Compound; Space group; Case; Method; Remark; Formation enthalpy [eV/atom]
intermetallic NpAlGa; P6/mmm, #191; superlattice with a 2 + 2 repeat; DFT-PBEsol; -; 0.0
intermetallic Mo3Cd; Pm-3n, #223; -; DFT (r2SCAN); -; 0.3
beta-MoGe2; I4/mmm; -; DFT-PBEsol; -; -0.2
ZrMoMgC (zirconium molybdenum magnesium carbide); P63mc, #186; -; DFT-PBEsol; -; -0.3
ordered Cs0.5Rb0.5ZnSb0.5P0.5; P3m1, #156; superlattice with a 1 + 1 repeat; DFT-PBEsol; -; -0.3
MnGaB (manganese gallium boride); C2/m, #12; -; hybrid DFT (HSE06); -; 0.4
silicon monophosphide (SiP); -; 2D form; DFT (r2SCAN); doubtful: it includes the strain energy of another functional's geometry; -0.2
LaCl2I; P21/m; -; MACE-MPA-0 (machine-learned potential); -; -2.3
Na2NiCuAs2; P-6m2; -; DFT (r2SCAN); -; -0.3
intermetallic MgZr2; R-3m, #166; -; RPA@r2SCAN; -; 0.0
Y2RuZnC; P4/mmm; -; DFT-PBEsol; -; -0.4
HfZr2AlN (hafnium zirconium aluminum nitride); Cmcm, #63; -; DFT-PBEsol; -; -1.1
SrLaCuSTe2; Cmcm, #63; -; PET-OMat-S (machine-learned potential); -; -1.4
PtAlIn; P4/mmm; 2 + 2 superlattice; DFT (r2SCAN); -; -0.8
SrPd2Ga; Pmmn; -; DFT (r2SCAN); -; -0.7
BSi2As; I-42d, #122; -; hybrid DFT (HSE06); -; -0.1
CeGdNiZn3; Pmm2; 1 + 1 superlattice; DFT-PBEsol; -; -0.3
ordered LaYMgAl0.5Ga0.5; P4mm, #99; superlattice with a 1 + 1 repeat; WC; doubtful: it includes the strain energy of another functional's geometry; -0.3
intermetallic TaMoRhCu5; Amm2, #38; superlattice with a 1 + 1 repeat; hybrid DFT (HSE06); doubtful: it includes the strain energy of another functional's geometry; 0.2
Cr3Mo3Si2 (chromium molybdenum silicide); R-3, #148; superlattice with a 2 + 2 repeat; DFT (r2SCAN); -; -0.2
ordered Ta0.5Nb0.5B2; P6/mmm, #191; superlattice with a 2 + 2 repeat; RPA@r2SCAN; -; -0.7
intermetallic Ca4Pt4AlCd; Pmmn, #59; superlattice with a 2 + 2 repeat; r2SCAN-L; doubtful: it includes the strain energy of another functional's geometry; -0.9
YSeS; Pmmm; 1 + 1 superlattice; DFT-PBEsol; -; -1.7
Ir2Co3Ni3; Pmm2; 1 + 1 superlattice; DFT-PBEsol; -; 0.0